Computed values

wurtzite AlN [P63mc], B on Al's site next to Hf on Al's site, charge 0, spin 1/2, about C1 symmetry, nucleus: N with 4 Al at 1.89 to 1.92 Å, 3.54 Å from the atom with the most spin by HSE06 → smallest-magnitude principal value of the ¹⁴N hyperfine tensor 20.7 MHz, intermediate-magnitude principal value of the ¹⁴N hyperfine tensor 20.8 MHz, ¹⁴N hyperfine A-tensor eigenvalue with the largest absolute value 24.4 MHz, core spin-polarisation contribution to the ¹⁴N Fermi contact term -0.69 MHz